{"compound": "GaGe2SbTe5", "space_group": "No. 156", "system": "P3m1 ordering, 30% unlike pairs", "method": "rVV10", "ΔHf [eV/atom]": -0.12}
{"compound": "Hf2N5NbTi2", "space_group": "No. 160", "system": "+1% biaxial (0001) strain at constant perpendicular cell length", "method": "GGA-PBE", "N(E) within ~0.2 eV of EF [states/eV per atom]": 0.380, "energy relative to the unstrained structure [meV per atom]": 3.901, "mean in-plane normal stress in the tension-positive convention [GPa]": 5.933}
{"compound": "ordered KTa0.5Nb0.5O3", "space_group": "No. 6", "system": "under biaxial strain of -1.5% in the (001) plane", "method": "GGA-PBE", "remark": "doubtful", "hole conductivity effective mass (directional harmonic mean) [m0]": 1.450}
{"compound": "ordered Al0.5Ga0.5N", "space_group": "No. 166", "method": "GGA-PBE", "V/N [Å^3/atom]": 9.1}
{"compound": "AsI2InPb", "space_group": "No. 187", "system": "using the YPbAsI2 cell parameters", "method": "DFT-LDA", "remark": "doubtful", "N(E) within ~0.2 eV of EF [states/eV per atom]": 0.233}
{"compound": "Al2LaO6Y", "space_group": "No. 164", "method": "GGA-PBEsol", "bulk modulus B0 [GPa]": 168}
{"compound": "ordered HgS0.25Se0.75", "space_group": "No. 156", "method": "r²SCAN", "mass density [g/cm³]": 7.716, "mean distance to the closest neighbouring atom [Å]": 2.639, "lattice constant a [Å]": 4.332, "avg. NN distance at the Hg site (4 neighbors) [Å]": 2.656}
{"compound": "O2Ti", "space_group": "No. 136", "system": "using the SnO2 cell parameters", "experiment": "unstrained O2Ti (phase not stated): Debye temperature 760 K (limit as T approaches 0 K)", "method": "GGA-PBE", "ΘD (elastic) [K]": 608.7}
{"compound": "AlGa3In2N6", "space_group": "No. 8", "system": "+1% [100] uniaxial strain", "method": "GGA-PBE", "V/N [Å^3/atom]": 13.0}
{"compound": "2H-AlP", "system": "under biaxial strain of -2.4% in the (11-20) plane", "method": "r²SCAN", "remark": "without LO-TO splitting", "highest Γ-point phonon frequency [1/cm]": 455}
{"compound": "MoN2V", "space_group": "No. 187", "system": "+1.5% [11-20] uniaxial strain", "method": "GGA-PBE", "c-axis length [Å]": 5.461, "mass density [g/cm³]": 7.623, "mean distance to the closest neighbouring atom [Å]": 2.110, "minimum first-shell distance around N [Å]": 2.096, "maximum first-shell N–neighbour separation r_max [Å]": 2.166, "average transverse strain [%]": -0.288}
{"compound": "cubic GeMg2", "system": "pressure: 1 GPa", "experiment": "GeMg2 (Fm-3m) at ambient pressure: a = 6.38 Å (300 K); GeMg2 (antifluorite, Fm-3m) at ambient pressure: density 3.08 g/cm³", "method": "r²SCAN", "lattice constant a [Å]": 6.316, "mass density [g/cm³]": 3.196, "mean distance to the closest neighbouring atom [Å]": 2.735, "minimum first-shell distance around Mg [Å]": 2.735, "maximum first-shell Mg–neighbour separation r_max [Å]": 2.735, "relative volume variation [%]": -1.765}